Computed values

We ran r2SCAN on amorphous Cu20Nb15Ni20Ti15Zr30 alloy (remark: a learned potential made the glass; this method failed its lab check) and found that its total thermal conductivity (100 K) is 1.98 W/(m K), its total thermal conductivity (150 K) is 2.79 W/(m K), its total thermal conductivity (200 K) is 3.56 W/(m K), its total thermal conductivity (250 K) is 4.33 W/(m K), its total thermal conductivity (400 K) is 6.63 W/(m K) and its total thermal conductivity (500 K) is 8.18 W/(m K).